La2EuCaMg2 [I4/mmm]
functional: PBEsol
ρ: 4.351 g/cm3
⟨d$_{NN}$⟩: 3.435 Å
cell parameter a: 5.532 Å
unit-cell parameter c: 25.86 Å
average first-shell bond length around the La site: 3.650 Å

tin hydride (SnH) [R-3m, rhombohedral]
functional: r2SCAN+D3(BJ)
ρ: 5.076 g/cm3
⟨d$_{NN}$⟩: 1.729 Å
cell parameter a: 4.725 Å
unit-cell parameter c: 12.15 Å
average first-shell bond length around the Sn site: 1.729 Å

TiPdCuIn [F-43m]
functional: r2SCAN
ρ: 8.795 g/cm3
⟨d$_{NN}$⟩: 2.732 Å
cell parameter a: 6.310 Å
mean bond length between the Pd site and its 8 nearest neighbours: 2.732 Å

Sc4Nb3VSi4 [I-42m]
functional: r2SCAN
ρ: 4.759 g/cm3
⟨d$_{NN}$⟩: 2.711 Å
cell parameter a: 5.451 Å
unit-cell parameter c: 14.60 Å
mean separation ⟨d⟩ between niobium and its 8 closest neighbors: 2.712 Å
mean separation ⟨d⟩ between vanadium and its 8 closest neighbors: 2.689 Å

nickel bismuth telluride (Ni$_{5}$BiTe$_{2}$) [I4/mmm, tetragonal]
functional: r2SCAN+rVV10
ρ: 8.992 g/cm3
⟨d$_{NN}$⟩: 2.518 Å
cell parameter a: 3.834 Å
unit-cell parameter c: 19.03 Å
mean bond length between the Bi site and its 12 nearest neighbours: 2.664 Å

NaBeBi intermetallic [P6$_{3}$/mmc, hexagonal]
functional: r2SCAN
ρ: 5.413 g/cm3
⟨d$_{NN}$⟩: 2.775 Å
cell parameter a: 4.264 Å
unit-cell parameter c: 9.388 Å
mean bond length between the Bi site and its 3 nearest neighbours: 2.462 Å

CaInGaTe4 [I-4]
functional: PBEsol
ρ: 5.444 g/cm3
⟨d$_{NN}$⟩: 2.732 Å
cell parameter a: 7.257 Å
unit-cell parameter c: 8.513 Å
mean bond length between the Ca site and its 4 nearest neighbours: 3.278 Å

SrYAl$_{3}$Ga intermetallic [R3m, rhombohedral]
functional: r2SCAN
ρ: 4.243 g/cm3
⟨d$_{NN}$⟩: 2.976 Å
cell parameter a: 5.635 Å
unit-cell parameter c: 13.97 Å
mean separation ⟨d⟩ between aluminum and its 6 closest neighbors: 2.825 Å
mean separation ⟨d⟩ between gallium and its 6 closest neighbors: 2.840 Å

orthorhombic CsZn2 [Imma]
functional: r2SCAN
ρ: 3.834 g/cm3
⟨d$_{NN}$⟩: 2.882 Å
cell parameter a: 4.717 Å
unit-cell parameter b: 8.638 Å
unit-cell parameter c: 11.21 Å
mean bond length between the Zn site and its 4 nearest neighbours: 2.699 Å

Sc$_{2}$TiSiC [P4/mmm, tetragonal]
functional: r2SCAN
ρ: 3.675 g/cm3
⟨d$_{NN}$⟩: 2.316 Å
cell parameter a: 4.395 Å
unit-cell parameter c: 4.160 Å
mean bond length between the Si site and its 12 nearest neighbours: 3.053 Å

BaCa2SrNb2O9 [P-3m1]
functional: r2SCAN
ρ: 4.473 g/cm3
⟨d$_{NN}$⟩: 2.101 Å
cell parameter a: 5.794 Å
unit-cell parameter c: 8.108 Å
mean separation ⟨d⟩ between barium and its 9 closest neighbors: 2.874 Å
mean separation ⟨d⟩ between calcium and its 9 closest neighbors: 2.766 Å

Ga$_{3}$AlSb$_{2}$P$_{2}$ [Cmm2, orthorhombic]
functional: r2SCAN
ρ: 4.608 g/cm3
⟨d$_{NN}$⟩: 2.468 Å
cell parameter a: 8.186 Å
unit-cell parameter b: 8.191 Å
unit-cell parameter c: 5.821 Å
mean bond length between the Sb site and its 4 nearest neighbours: 2.604 Å

IrGa intermetallic [P6$_{3}$/mmc, hexagonal]
functional: r2SCAN
ρ: 13.86 g/cm3
⟨d$_{NN}$⟩: 2.516 Å
cell parameter a: 3.803 Å
unit-cell parameter c: 5.009 Å
mean bond length between the Ga site and its 2 nearest neighbours: 2.505 Å

zinc thallium fluoride (ZnTlF$_{6}$) [P-1, triclinic]
functional: r2SCAN+D3(BJ)
ρ: 5.869 g/cm3
⟨d$_{NN}$⟩: 1.959 Å
cell parameter a: 5.136 Å
unit-cell parameter b: 5.137 Å
unit-cell parameter c: 5.600 Å
mean bond length between the Zn site and its 4 nearest neighbours: 1.933 Å

Cu$_{5}$Bi intermetallic [C2/m, monoclinic]
functional: PBEsol
ρ: 10.38 g/cm3
⟨d$_{NN}$⟩: 2.531 Å
cell parameter a: 4.498 Å
unit-cell parameter b: 8.804 Å
unit-cell parameter c: 4.353 Å
lattice angle β of the conventional cell: 102.1 deg

rubidium tin chloride (Rb$_{2}$SnCl$_{6}$) [R-3, rhombohedral]
functional: PBEsol
ρ: 3.235 g/cm3
⟨d$_{NN}$⟩: 2.687 Å
cell parameter a: 7.146 Å
unit-cell parameter c: 17.49 Å
mean bond length between the Sn site and its 6 nearest neighbours: 2.446 Å

Y$_{2}$PtPd intermetallic [Fm-3m, cubic]
functional: r2SCAN
ρ: 9.387 g/cm3
⟨d$_{NN}$⟩: 3.020 Å
cell parameter a: 6.974 Å
mean bond length between the Pt site and its 8 nearest neighbours: 3.020 Å

lanthanum rhodium aluminum silicide (LaRhAl$_{4}$Si$_{2}$) [P4/mmm, tetragonal]
functional: r2SCAN
ρ: 4.653 g/cm3
⟨d$_{NN}$⟩: 2.548 Å
cell parameter a: 4.247 Å
unit-cell parameter c: 8.030 Å
mean bond length between the La site and its 16 nearest neighbours: 3.319 Å

HfTiMoCo intermetallic [P4mm, tetragonal]
functional: r2SCAN
ρ: 10.03 g/cm3
⟨d$_{NN}$⟩: 2.703 Å
cell parameter a: 3.164 Å
unit-cell parameter c: 6.309 Å
mean bond length between the Co site and its 14 nearest neighbours: 2.904 Å

titanium tantalum aluminum carbide (Ti$_{3}$TaAl$_{2}$C$_{2}$) [P3m1, trigonal]
functional: r2SCAN
ρ: 6.000 g/cm3
⟨d$_{NN}$⟩: 2.304 Å
cell parameter a: 3.052 Å
unit-cell parameter c: 13.81 Å
mean bond length between the Al site and its 12 nearest neighbours: 2.963 Å

ScLaCuGa intermetallic [F-43m, cubic]
functional: r2SCAN
ρ: 5.949 g/cm3
⟨d$_{NN}$⟩: 3.063 Å
cell parameter a: 7.075 Å
mean bond length between the Sc site and its 8 nearest neighbours: 3.063 Å

Nb4C3 [C2/m]
functional: r2SCAN
ρ: 7.697 g/cm3
⟨d$_{NN}$⟩: 2.167 Å
cell parameter a: 11.56 Å
unit-cell parameter b: 3.140 Å
unit-cell parameter c: 5.458 Å
lattice angle β of the conventional cell: 117.4 deg

Hf3Zr3As3PN2 [Cm]
functional: r2SCAN
ρ: 9.024 g/cm3
⟨d$_{NN}$⟩: 2.429 Å
cell parameter a: 6.115 Å
unit-cell parameter b: 10.59 Å
unit-cell parameter c: 6.536 Å
lattice angle β of the conventional cell: 108.2 deg

YSc5C4 [C2/m]
functional: r2SCAN
ρ: 3.438 g/cm3
⟨d$_{NN}$⟩: 2.265 Å
cell parameter a: 18.18 Å
unit-cell parameter b: 3.420 Å
unit-cell parameter c: 5.936 Å
lattice angle β of the conventional cell: 108.7 deg